Calculated properties

| compound | symmetry | case | functional | defect's acceptor level, above the valence-band top [eV] | defect's deepest level, from the nearer band edge [eV] |
|---|---|---|---|---|---|
| CdZnAsI | Pna21 | Li atom occupying a Zn lattice site (Li_{Zn}) | r2SCAN+rVV10, against HSE06's band edges | 0.64 | 0.64 |